formula  symmetry  system  functional  remark  result  lab value
CdCl2-type NiCl2  -  Cl-site Se, 12.5% Se doping, -4.5% biaxial strain in the (0001) plane  HSE06  -  calculated widest gap near the Fermi level 1.532 eV; calculated gap between filled and empty levels 0.000 eV; net spin moment of the cell 7 μB; largest spin moment on one atom 1.609 μB  undoped NiCl2 (R-3m): band gap 4.7 eV
(110) ordered Zn0.5Cd0.5O surface  P4/mmm  film thickness 4.5 Å  LDA+U  -  work function 5.0 eV  -
wurtzite HgS  -  -  r2SCAN  doubtful  energy of formation -0.2 eV/atom  HgS (red, P3121): formation enthalpy -13.9 kcal/mol (298 K)
Ag3NbTe3S  R3m  -  PBE  -  volume 32 Å³/atom  -
Mg2PCl  R3m  S substituting for Cl, 1 in 7  PBE  -  calculated widest gap near the Fermi level 0.530 eV; calculated gap between filled and empty levels 0.000 eV  -
Cd6S5Se  Cm  Cd-site In (site 1 of 6), 1 out of 18  PET-MAD-S 1.6+D3(BJ) (machine-learned potential)  -  substitution energy 0.1 eV  -
ordered Ba0.25Sr0.75O  Pm-3m  -  rigid-ion Morse (force field)  -  highest zone-centre vibration of the computed cell 443.4 cm⁻¹; energy of mixing from BaO and SrO in the Fm-3m structure 31.22 meV/atom  -
Ni3S2  -  slab model of the (10-11) surface, approx. thickness 8 Å, V instead of the outermost Ni  r2SCAN  -  density of states within about 0.2 eV of the Fermi level 0.578 states/eV per atom; spin polarisation near the Fermi level 25.61 %; largest spin moment on one atom 2.164 μB  -